A substitutional Cl impurity (Cl_Si) in Si (charge +2, spin 1/2, about C2v symmetry, nucleus: Si with 4 Si at 2.35 to 2.37 Å, 3.54 Å from the atom with the most spin, mean of 4 alike) was studied in r²SCAN on HSE06 geometries (remark: the isotropic part lacks core polarization), where its isotropic HFCC of ²⁹Si equals -15.4 MHz and its ²⁹Si dipolar hyperfine coupling T (A∥ = a_iso + 2T) equals -0.73 MHz.
Si on N's site next to interstitial H in β-Si3N4 (P63/m) (charge +1, spin 1/2, on the N site with 3 Si at a mean 1.74 Å, about Cs symmetry, nucleus: Si with 1 H at 1.47 Å and 3 Si at 2.19 to 2.36 Å, part of the defect and with the most spin) was studied in PBEsol on HSE06 geometries (remark: this charge is never the stable one; the isotropic part lacks core polarization), where its isotropic HFCC of ²⁹Si equals -244 MHz and its ²⁹Si dipolar hyperfine coupling T (A∥ = a_iso + 2T) equals -53.0 MHz.
Within r²SCAN on HSE06 geometries, a defect pair of O at an interstitial site and F at an interstitial site (O_i–F_i) in 4H-CSi (4H polytype, charge 0, spin 1/2, about Cs symmetry, nucleus: Si with 4 C at 1.88 to 1.91 Å, 4.6 Å from the atom with the most spin) (remark: this charge is never the stable one; the isotropic part lacks core polarization) is found to have an isotropic HFCC of ²⁹Si of -30.0 MHz and a ²⁹Si dipolar hyperfine coupling T (A∥ = a_iso + 2T) of -4.86 MHz.
A defect pair of H at an interstitial site and P on the Si site (H_i–P_Si) in sinoite (N2OSi2) (charge +1, spin 1/2, about C1 symmetry, nucleus: Si with 1 O at 1.61 Å and 3 N at 1.71 to 1.78 Å, 2.88 Å from the atom with the most spin) was studied in DD-PBE0 on HSE06 geometries (remark: this charge is never the stable one; the isotropic part lacks core polarization), where its isotropic HFCC of ²⁹Si equals -1.42 MHz and its ²⁹Si dipolar hyperfine coupling T (A∥ = a_iso + 2T) equals -0.52 MHz.
Within HSE06, a defect pair of H at an interstitial site and N on the O site (H_i–N_O) in alpha-quartz O2Si (charge -1, spin 1/2, about C1 symmetry, nucleus: Si with 4 O at 1.59 to 1.62 Å, 3.85 Å from the atom with the most spin) (remark: this charge is never the stable one; the isotropic part lacks core polarization) is found to have an isotropic HFCC of ²⁹Si of -54.4 MHz and a ²⁹Si dipolar hyperfine coupling T (A∥ = a_iso + 2T) of -2.23 MHz.